Calculated properties

formula; case; theory; remark; average length of the stretching bonds [angstrom]
α-cristobalite SiO2(101) surface with 4.9 single silanol groups per nm²; band of the Si-O stretch of OH bonded to Si (3 modes per cell) at the reacting site after the step Si-O-H* + HfCl4 → Si-O-HfCl3* + HCl (earlier: SiCl4 binds at O-H and loses Cl as HCl, then H2O replaces the grafted group's Cl with OH, releasing HCl (three times)), 1.6 nm² cell; rev-vdW-DF2; the product may have lower forms; 1.641